DFT results

Nb1 O5 Ta1 (space group Pm) by PBE => shortest Nb–neighbor distance in the first coordination shell 1.875 Å, longest Nb bond length in the first coordination shell 2.283 Å
TaNb5As3P3 (space group Cm) by r²SCAN => shortest Nb–neighbor distance in the first coordination shell 2.526 Å, longest Nb bond length in the first coordination shell 2.646 Å
ordered Ta$_{1.5}$Nb$_{0.5}$O$_5$ (space group Pm) by LDA => shortest Nb–neighbor distance in the first coordination shell 1.808 Å, longest Nb bond length in the first coordination shell 2.190 Å
Hf1 N6 Nb1 Zr4 (space group Cm) by r²SCAN => shortest Nb–neighbor distance in the first coordination shell 2.255 Å, longest Nb bond length in the first coordination shell 2.304 Å
TiNbCo4 (space group Pmma), +1.6% biaxial strain in the (010) plane by PBEsol (remark: doubtful) => shortest Nb–neighbor distance in the first coordination shell 2.732 Å
HfNbNO3 (space group P21) by r²SCAN => shortest Nb–neighbor distance in the first coordination shell 1.937 Å, longest Nb bond length in the first coordination shell 2.228 Å
La1 Nb2 O8 Y1 (space group P2) by r²SCAN => shortest Nb–neighbor distance in the first coordination shell 1.852 Å
R-niobia (space group C2/m) by PBEsol => shortest Nb–neighbor distance in the first coordination shell 1.787 Å, longest Nb bond length in the first coordination shell 2.187 Å